HSE06@PBE gives an ultrathin sheet of PbO (biaxial in-plane strain ε = -2%) a computed band-gap energy of 3.70 eV. GGA-PBE gives CoNiAs2 (P-3m1) (-0.8% uniaxial strain along [11-20]) a lowest Γ-point phonon frequency excluding acoustic modes (imaginary reported as negative) of 114.4 cm⁻¹. SevenNet-0 (machine-learned potential) gives WAs (I4_1md, No. 109) a cell volume per atom of 16.6 Å3/atom. SevenNet-l3i5 (machine-learned potential) predicts that CdSnAl4O8 (C2/m, No. 12) has a cell volume per atom of 11.5 Å3/atom. r²SCAN gives antiperovskite Sr3SnO (Pm-3m) (remark: doubtful: the gap is so narrow that the bands may be crossed or inverted) a computed E_g (direct) of 0.040 eV. GGA-PBE predicts that Ta2O5 (C2/m, No. 12) (biaxially strained by +2% in the (100) plane) has a directional harmonic mean hole mass ⟨1/m_h*⟩⁻¹ of 1.336 m_0, an elastic strain energy of 5.577 meV atom⁻¹ and an average in-plane stress (tensile positive) of 2.550 GPa. SCAN gives Mg2ZnO3 (P-3m1, No. 164) (biaxially strained by -1% in the (11-20) plane) a directional harmonic mean hole mass ⟨1/m_h*⟩⁻¹ of 1.112 m_0. HSE03 gives Zn2As2O7 (C2/m, No. 12) a computed E_g (direct) of 3.731 eV. r²SCAN predicts that Ga4SnSiO10 (Amm2) (on the lattice of Al4SnSiO10) has a computed band-gap energy of 3.73 eV. SevenNet-l3i5 (machine-learned potential) gives ordered SnZr0.5Ti0.5O3 (P4/mmm, No. 123) an E_f of -2.21 eV/atom. PW91 gives L12 Pd3Au (biaxially strained by -2% in the (110) plane) an electronic density of states near the Fermi level (within about 0.2 eV) of 1.300 states/eV per atom. GLLB-SC predicts that ordered Zn0.5Cd0.5Te (P-4m2, No. 115) (under 3 GPa pressure) has a computed E_g (direct) of 1.755 eV.